HSE predicts that hexagonal VBN2 (space group P63mc) has a theoretical lowest direct bandgap of 1.77 eV.
r2SCAN+U+rVV10 predicts that monoclinic Bi2NiO5 (space group C2/c) has a heat of formation of -1.17 eV/atom.
r²SCAN predicts that BaCa2O3 (space group P63/mmc) has a heat of formation of -3.00 eV/atom.
r²SCAN predicts that cubic Fe2OsAl (space group F-43m) has a maximum atomic magnetic moment μ_max of 2.87 μB, a saturation magnetisation μ_0M_s of 1.34 T, an abs(P(EF)) of 43 % and a magnetic energy difference ΔE = E_other − EFM (lowest-energy other order) of 5.3 meV per magnetic atom.
r²SCAN gives orthorhombic VCo3Be2 (space group Cmmm) a cell volume per atom of 9.7 A^3/atom.
r2SCAN+rVV10 gives monoclinic Al4As2Se3 (space group Pc) a heat of formation of -0.82 eV/atom.
r2SCAN+U gives RbFe3V2O10 (space group R3) a B0 of 75 GPa.
r2SCAN+rVV10 predicts that cubic Cs3BiTe3 (310) (space group P213) (remark: perhaps lowered by a distortion) has a surface formation energy of 0.26 J m⁻².
r²SCAN predicts that monoclinic ordered Sn0.5Ge0.5 (310) (space group C2/m) has a surface formation energy of 0.86 J m⁻².
r2SCAN+U gives monoclinic NiFeHTeO6 (space group Pc) an altermagnetic (AM) stabilisation energy ΔE = min(E_non-AM) − min(EAM) of -6.7 meV per magnetic atom.
r2SCAN+U predicts that ZnCrF4 (space group P3) has a heat of formation of -2.63 eV/atom.
r2SCAN+U predicts that delafossite CuFeO2 (space group R-3m) has a modulus of rigidity (G) of 53 GPa and a modulus of elasticity in tension of 142 GPa.
r²SCAN gives cubic Nb3Mo2C (space group P4132) a cell volume per atom of 15.3 A^3/atom.
r2SCAN+U predicts that monoclinic LuMoO4 (space group C2/c) has an energy gain ΔE of the spin-spiral (SS) state vs. the lowest collinear state of 0.0 meV per magnetic atom, a deviation from collinearity of the nearest mutually rotated spins in the spin spiral of 0.00 deg and a spin-spiral rotation angle per unit length of 0 ° per nm.
r²SCAN predicts that tetragonal SrNi4Si (space group P42/mnm) has a cell volume per atom of 15.3 A^3/atom.
GGA-PBEsol gives tetragonal CoPd5ZnS2 (space group I-4m2) a cell volume per atom of 14.6 A^3/atom.